## second intermediate in the aqueous cleavage of the Si-Si bond of Si(OH)3-Si(GeH3)3 (a cluster model of SiGe) by HF2⁻, 3 further explicit waters, etchant at 1 mol/L, associative path; at this point: with the bond broken and a new group on the center
ωB97M-V/SMD//B3LYP-D4 results
intrinsic atomic orbital (IAO) charge on the Si center: 1.99 e
intrinsic atomic orbital (IAO) charge of the departing silicon: -0.40 e
Si-F Wiberg bond order (new bond): 0.61

## the fifth transition state in the aqueous cleavage of the Si-Ge bond of SiF3-Ge(SiH3)3 (a cluster model of SiGe) by F⁻, 3 further explicit waters, etchant at 1 mol/L, associative path; at this point: H transfer
ωB97M-V/SMD//B3LYP-D4 results
intrinsic atomic orbital (IAO) charge on the Si center: 2.05 e
intrinsic atomic orbital (IAO) charge of the departing germanium: -0.46 e

## second intermediate of the SiF3–Ge(GeH3)3 cluster (modelling SiGe) during hydrolytic cleavage of its Si–Ge bond in water, 3 further explicit waters, in pure water, associative path; at this point: with the bond broken and a new group on the center
ωB97M-V/SMD//B3LYP-D4 results
intrinsic atomic orbital (IAO) charge on the Si center: 2.13 e
intrinsic atomic orbital (IAO) charge of the departing germanium: -0.41 e
Si-O Wiberg bond order (new bond): 0.84

## INT2 of the aqueous Si–Ge bond cleavage in the SiH(GeH3)(OH)–GeH3 cluster (SiGe model) by OH⁻ with N(CH3)4⁺, 3 further explicit waters, etchant at 1 mol/L, its parts already together, associative path; at this point: with the bond broken and a new group on the center
ωB97M-V/SMD//B3LYP-D4 results
intrinsic atomic orbital (IAO) charge on the Si center: 1.28 e
intrinsic atomic orbital (IAO) charge of the departing germanium: -0.40 e

## second intermediate in the aqueous cleavage of the Si-P bond of Si(OH)3-PH2 (a cluster model of phosphorus-doped silicon) by OH⁻, 3 further explicit waters, etchant at 1 mol/L, associative path; at this point: with the bond broken and a new group on the center
ωB97M-V/SMD//B3LYP-D4 results
intrinsic atomic orbital (IAO) charge on the Si center: 1.93 e
intrinsic atomic orbital (IAO) charge of the departing phosphorus: -0.63 e

## third transition state in the aqueous cleavage of the Si-Si bond of Si(OH)3-Si(SiH3)(GeH3)2 (a cluster model of SiGe) by water, 3 further explicit waters, in pure water, associative path; at this point: H transfer
ωB97M-V/SMD//B3LYP-D4 results
intrinsic atomic orbital (IAO) charge on the Si center: 1.96 e
intrinsic atomic orbital (IAO) charge of the departing silicon: -0.33 e

## third transition state in the aqueous oxidation of the Si-Ge bond of SiH(OH)2-GeH3 (a cluster model of SiGe) by H2O2 with F⁻, 3 further explicit waters, etchant at 1 mol/L, its parts already together, multistep oxidation; at this point: Ge-O forms, O-O breaks and 2 H transfers
ωB97M-V/SMD//B3LYP-D4 results
intrinsic atomic orbital (IAO) charge on the Si center: 1.73 e
intrinsic atomic orbital (IAO) charge of the departing germanium: -0.36 e

## the second intermediate in the aqueous cleavage of the Si-H bond of SiH2(GeH3)-H (a cluster model of SiGe) by OH⁻ with N(CH3)4⁺, 3 further explicit waters, etchant at 1 mol/L, its parts already together, associative path; at this point: with the bond broken and a new group on the center
ωB97M-V/SMD//B3LYP-D4 results
intrinsic atomic orbital (IAO) charge on the Si center: 0.90 e
intrinsic atomic orbital (IAO) charge of the departing hydrogen: -0.51 e
Si-O Wiberg bond order (new bond): 0.79

## the fifth transition state in the aqueous cleavage of the Si-Sn bond of SiH2(OH)-SnH3 (a cluster model of SiGeSn) by HF2⁻, 3 further explicit waters, etchant at 1 mol/L, associative path; at this point: 2 H transfers
ωB97M-V/SMD//B3LYP-D4 results
intrinsic atomic orbital (IAO) charge on the Si center: 1.46 e
intrinsic atomic orbital (IAO) charge of the departing tin: 0.13 e